Compound & Symmetry & Case & Theory & Calculated band gap [eV] & measured \\
\hline
Ga₂PdLaSi & I4mm & - & PBEsol & 0.00 & - \\
Al₆MnLa & P4/mmm & - & r2SCAN & 0.00 & - \\
PbSn₃O₈ & Pm & under biaxial strain of +2% in the (001) plane, other dimensions fixed & CAM-B3LYP & 4.33 & - \\
Ga₅InAsSb₅ & P3m1 & constrained to the InAl₅AsSb₅ lattice & HSE06 & 0.49 & - \\
C12H14Cl4N4O2Pt & P-1 & at 4.5 GPa & r2SCAN+D3(BJ) & 1.82 & - \\
titanium dioxide & P6₂22 & relaxed from P3221 & r2SCAN & 3.87 & TiO2 (anatase, I41/amd): band gap 3.2 eV (bulk value) \\
Cd₇STe₆ & I4̄m2 & - & HSE06 & 1.46 & - \\
Zn₄Ag₄Pd & I4/mmm & - & r2SCAN & 0.00 & - \\
In2Al2PAs3 & Cmm2 & +3% biaxial strain in the (001) plane & PBEsol & 0.74 & - \\
sulfur & C2/c & 6 GPa & PBEsol0 & 3.39 & S (orthorhombic, Fddd) at ambient pressure: band gap 2.6 eV \\
AuSe2Br6 & P-1 & - & LDA & 0.00 & - \\
TiAuIn2 & P4/mmm & - & LAK & 0.00 & - \\
Sn₂SrTe₃ & P3̄m1 & - & r2SCAN+rVV10 & 0.84 & - \\
vanadium pentafluoride & P4/n & - & HSE06+D3 & 5.31 & - \\
Be₂Cd₃Te₅ & Imm2 & - & HSE06 & 2.20 & - \\
Ga₄CuIr₃La₂ & P4̄m2 & - & HSE06 & 0.00 & - \\
In₃AlRh₂Ir₂Fe₄Hf₄ & Fmm2 & - & PBEsol & 0.00 & - \\
chalcopyrite AgGaS2 & I-42d & +3% uniaxial strain along [100], other dimensions held & HSE06 & 2.20 & unstrained AgGaS2 (chalcopyrite, I-42d): band gap 2.64 eV (298 K, direct) \\
Ba₂Cs₂STe₂ & C2/m & constrained to the Cs₂Pb₂STe₂ lattice & HSE06 & 2.86 & - \\
C₂N₂S & Cmce & - & r2SCAN+D3(BJ) & 4.01 & - \\
zinc silicate & I4̄2d & 5 GPa & r2SCANh & 4.47 & Zn2SiO4 (willemite, R-3) at ambient pressure: band gap 5.4 eV \\
scheelite-type barium tungstate & I4₁/a & initial symmetry I41/a & r2SCAN50 & 9.51 & - \\
WC-type ZrSe & - & - & HSE06 & 0.00 & - \\
aluminum nitride & R3m & - & r2SCANh & 5.18 & AlN (phase not stated): band gap 5.9 eV (298 K, listed as indirect) \\